DFT results

| formula | space group | case | functional | S (300 K, doping 1e+18 cm⁻³) [uV/K] | S (300 K, doping 1e+19 cm⁻³) [uV/K] | S (300 K, doping 1e+20 cm⁻³) [uV/K] |
|---|---|---|---|---|---|---|
| TlTbS2 | R-3m | holes | r2SCAN + spin-orbit coupling | 372 | 185 | 57 |